Simulation summary

[rev-vdW-DF2//r²SCAN+rVV10] otherwise H-covered Si(001) with a (2×1) reconstruction, reaction SiH2CH3* + H* → SiH2* + CH4(g) (elimination from an adsorbed fragment; the group's CH3 leaves with the other site's H) at the two atoms of one dimer (Ge-SiH2CH3 and Ge-H), 2.36 nm² cell (remark: not checked against measurements): activation barrier = 2.36 eV
[ωB97M-V//ωB97X-D3(BJ)] dissociation of Ru(OH)⁺ into Ru⁺ and OH in the gas phase (remark: not checked against measurements; an atom's spin-orbit lowering may be too small): dissociation energy at 0 K = 2.65 eV